Compound; System; Theory; Remark; Tensile (+) or compressive (−) surface stress along the cell's 5.13 Å axis [N/m]; Surface stress τ transverse to the 5.13 Å unit-cell edge (τ > 0 tensile) [N/m]; Absolute in-plane shear surface stress parallel to the 5.13 Å cell edge [N/m]
free-standing (010) slab of monoclinic (P21/c) ZrO₂ with 6 cation layers; adsorbate density 2 H₂O/27 Å² on each face; r2SCAN+rVV10; not checked against measurements; 0.50; -1.66; 0.74